First-principles data

* Si(110), with one H on each top Si atom, reaction Si-H* + SiH3Cl → Si-Cl* + SiH4, 1.25 nm² cell, gas at 10 Pa: transition-state theory on ωB97M-V//r2SCAN+rVV10 (remark: r2SCAN+rVV10 missed its lab check on sticking probabilities) log10(net TOF / s⁻¹) at 150 °C, without competing reactions -20.9, log10(net TOF / s⁻¹) at 250 °C, without competing reactions -16.8, log10(net TOF / s⁻¹) at 350 °C, without competing reactions -13.9, log10(net TOF / s⁻¹) at 450 °C, without competing reactions -11.8
* amorphous MgSiO3 network, reaction Si-O + NH3 → Si-NH2 + H-O of one molecule with one Si-O bond, avg. over 3 typical bond sites: PBE0-D3(BJ) on r2SCAN+rVV10 geometries (remark: barely checked against measurements; a learned potential made the glass; probably about 0.2 eV too low, to judge by coupled cluster on molecules; the search is unsure in glasses with a metal; at some sites the attacked bond doesn't fully break) energy of the activated complex relative to the free gas and the bare glass 2.50 eV